Calculated properties

Crystal  System  Functional  Remark  ¹⁷O quadrupole coupling constant (C_Q) [MHz]
am-InGaZnO₄  O atom (bonded to 3 In; 2.75 Å from the defect) at an O vacancy holding one H (charge +1; as H on metal; the missing O was bonded to 1 In and 3 Ga; nearest metals Ga at 2.0 Å, Ga at 2.3 Å, Ga at 2.4 Å, In at 2.5 Å and Ga at 3.7 Å)  LAK on r2SCAN geometries  such values missed their lab check; a learned potential made the glass  4.02